| Crystal | Case | Method | Remark | Core-level C 1s binding-energy shift (relative to C bonded to 3 H and N in gaseous ZrCp(NMe2)3) [eV] | Initial-state part of the C 1s shift (relative to C bonded to 3 H and N in gaseous ZrCp(NMe2)3) [eV] | Final-state (screening) part of the C 1s shift (relative to C bonded to 3 H and N in gaseous ZrCp(NMe2)3) [eV] |
|---|---|---|---|---|---|---|
| am-InGaZnO4 with a surface OH concentration of 6.9 per nm² | C atom (bonded to 3 H and N; C-N 1.46 Å) of intact adsorbed ZrCp(NMe2)3, surface coverage 0.86 nm⁻² | r²SCAN ΔSCF on r²SCAN+rVV10 geometries | not checked against measurements; one small patch, and a learned potential made the glass; the surface is metastable, as it has a lower form; at best metastable, as a reacted form is lower | -1.10 | 0.32 | -1.42 |